Ag2HgGeTe2S2 in C2, #5 | r2SCAN+rVV10 | elastic constant C11 59.1 GPa | elastic constant C12 35.6 GPa | elastic constant C13 28.6 GPa | elastic constant C22 52.6 GPa | elastic constant C23 36.8 GPa | elastic constant C33 60.3 GPa
Na6HF5 in C2/m, #12 | DFT-r2SCAN | elastic constant C11 89.2 GPa | elastic constant C12 24.7 GPa | elastic constant C13 29.0 GPa | elastic constant C22 89.6 GPa | elastic constant C23 29.1 GPa | elastic constant C33 85.2 GPa